DFT results

compound & symmetry & system & method & remark & result \\
\hline
amorphous In-Ga-Zn-O (In:Ga:Zn = 5:1:3) & - & O atom (bonded to 3 In and 1 Zn; 2.70 Å from the defect) at an O vacancy holding one H (charge -1; as H on metal; the missing O was bonded to 3 In and 1 Zn; nearest metals In at 1.6 Å, In at 2.0 Å, Zn at 2.1 Å, In at 2.7 Å and In at 3.4 Å) & LAK on r2SCAN geometries & such values missed their lab check; a learned potential made the glass; it may ionize in a larger cell; metals trap two of the electrons, and in HSE06 such forms are almost never as stable as charge +1; the sign means little, as η is near 1 & ¹⁷O quadrupolar coupling constant C_Q 2.41 MHz \\
wurtzite AlN & - & Ni_Al defect, q = -1, S = 2/2, n_def = 1×10²⁰ cm⁻³, without phonon–carrier scattering, orientational average & HSE06 (partly with r2SCAN force constants) + T-matrix and Boltzmann transport & the same calculation in r2SCAN missed its lab check on dopants that give free carriers; the defect's scattering is probably a little low; leaves out scattering by the defect's spin or reorientation; from a small supercell, whose images affect the defect strongly; the force constants are rough & relative lowering of the 300 K lattice thermal conductivity 65 %; added lattice thermal resistivity Δ(1/κ_L) at 300 K 5.4 m K/kW \\
reaction Cu(Me-amd)* → Cu* + Me-amd* on Al-terminated θ-CuAl2(001) precovered with 15.7 Al per nm² & - & 1.46 nm² cell, Me-amd: N,N'-dimethylacetamidinate & harmonic transition-state theory on RPBE//rev-vdW-DF2 & may be too fast, as any rise to the separated fragments isn't counted & common logarithm of the reaction probability per molecule striking the surface from the gas at 300 °C 0.0 \\
Sc(N(CH3)2)3 adsorbed on Al/Sc-terminated Al3Sc(111) precovered with 5.4 C2H5 per nm² & - & surface cell area 2.03 nm² & r2SCAN+rVV10//rev-vdW-DF2 & a rough estimate, and no saddle; the path's top lies elsewhere & energy barrier for the molecule to penetrate the adlayer, relative to the gas phase 0.98 eV \\
wurtzite ZnO with La on 12.5% of the cation sites and compensating vacancies on 6.25% of the cation sites & - & stress-free, one quasi-random Zn39La6O48 cell, uniform polarization reversal through the layered hexagonal structure & DFT-r2SCAN & the same calculation in r2SCAN+rVV10 missed its lab check; real films switch at far lower fields & ideal coercive field from the steepest point of the switching energy profile, forward 18.6 MV/cm; intrinsic coercive field from max. dE/dP along the path, backward switching 16.0 MV/cm \\
Os2Al3 & I4/mmm & free-standing 1.76 nm thick (110) film, 8 atomic layers & PBEsol + non-self-consistent spin-orbit coupling on rescaled r2SCAN geometries & - & density of states at the Fermi level 0.659 states/(eV atom) \\
adsorbed CH3O on Ir(111) (cyclopentadienyl precoverage 1.9 nm⁻²) & - & surface cell area 1.61 nm² & rev-vdW-DF2 & the layer has a lower arrangement that the search missed & shortest O-Ir distance (adsorbate O, surface Ir) 2.02 Å; internal C-H bond length of the adsorbate 1.11 Å; internal C-O bond length of the adsorbate 1.40 Å \\
heavily doped ZnSe (F-43m) with 1.56% substitution of Se by As ([As] = 3.4×10²⁰ cm⁻³) & - & periodically doped with neutral impurities, r2SCAN cell parameters from before doping, excluding SOC & TASK on r2SCAN geometries & not checked against measurements; its carriers are neither clearly free nor bound; the valence band edge is ill-defined & theoretical VBM-referenced mean energy of the in-gap impurity band (IB) for majority spin 0.07 eV; theoretical low-energy edge of the spin-majority impurity band (IB) in the forbidden gap, measured from the VB top 0.04 eV; theoretical highest energy of the dopant-induced gap band in the majority spin channel with respect to the VBM 0.14 eV; fractional occupancy f of the majority-spin impurity band within the gap 85 %; fraction of the majority-spin in-gap impurity band localized on As 15 %; weight on the first coordination shell of As of the majority-spin impurity band (IB) within the bandgap 12 % \\
amorphous InZnO_x (In/Zn = 1/3) & - & Zn atom (neighbours O at 1.96, 1.99 and 2.04 Å; H at 1.67 Å; nearest metal Zn at 2.83 Å; 1.67 Å from the defect) at an O vacancy holding two H (charge 0; as two H on metals; the missing O was bonded to 4 Zn; nearest metals Zn at 1.7 Å, Zn at 2.0 Å, Zn at 2.5 Å, Zn at 3.1 Å and Zn at 3.4 Å) & HSE06 ΔSCF on r2SCAN geometries & not checked against measurements; a learned potential made the glass; includes a lasting rearrangement of the glass & E_B(Zn 2p) − ⟨E_B(Zn 2p, defect-free film)⟩ 0.49 eV \\
hydroxylated monoclinic HfO2(-111), with 2.3 terminal OH and 2.3 bridging OH per nm² & - & C atom (bonded to 2 H, and to O and Hf of the surface) of intact adsorbed CH2, coverage 0.76 per nm² & r2SCAN ΔSCF on r2SCAN+rVV10 geometries & not checked against measurements; at best metastable, as a reacted form is lower; a bond of the surface opens & ΔE_B(C 1s) relative to C bound to 4 H in CH4(g) -1.57 eV; C 1s CLS in the initial-state approximation, relative to C bonded to 4 H in an isolated CH4 molecule 0.99 eV; electronic relaxation part of the carbon 1s XPS shift, referenced to C attached to 4 H in CH4 vapour -2.56 eV \\
InGaZnO4 & #10 & (Al_Zn + V_Zn) complex, ordered-cation model, N↑ − N↓ equivalent to 1 μB at q = 0 and 0 μB at q = -1 & DFT-HSE06 & one charge is never the lowest (negative U) & ΔQ (0/-1) 3.67 amu^½ Å; max. atomic displacement, 0/-1 0.25 Å \\
unmodified aluminum (111) & - & ordered monolayer of the sulfonic acid C18H38O3S (R-SO3H → RSO3* + ½ H2, R = octadecyl), packing density 4.84 molecules/nm², 1 per supercell & rev-vdW-DF2 & this kind of calculation missed its lab check & molecular layer thickness, taken as the vertical distance from the uncoated surface's top atom to the layer's top atom, H not counted 21.8 Å \\
aqueous conversion of [Zr(C2H4NO2)(C2H5NO2)(OH)(H2O)3]²⁺ (pentagonal bipyramidal, singlet, ligand bound by 1 amine N and 2 carboxyl O, protonated at amine N) to [Zr(C2H5NO2)2(OH)2(H2O)3]²⁺ (pentagonal bipyramidal, singlet, ligand bound by 2 carboxyl O, protonated at amine N ×2) & - & balanced by liquid water; ligand, in any protonation state: glycinate & r2SCAN-D4/SMD//B3LYP-D4 with no outer waters & not checked against measurements & standard Gibbs free energy change at 25 °C 21.0 kJ mol⁻¹ \\
amorphous W36Si14N50 with one added Al atom & - & optimized from starting points in the largest free-volume pockets, avg. over sites & PBEsol on r2SCAN geometries & not checked against measurements; a learned potential made the glass; the glass settled further at some sites; an estimate, as the glass settled further at some sites & solution energy relative to bulk Al -1.00 eV \\
gaseous SiF3(hmds)⁺ & - & doublet, cation of: (bis(trimethylsilyl)amino)trifluorosilane & ωB97X-D3(BJ) & - & zero-point energy E_ZP 6.553 eV \\
gas-phase reaction of Ir(hfac)(CO)2 with CH3CH2I to give Ir(C2H5)(hfac)I(CO)2 & - & hfac: hexafluoroacetylacetonate & ωB97X-D3(BJ) & the path may end in a higher isomer of the product & Hirshfeld charge at the Ir center of the product 0.27 e \\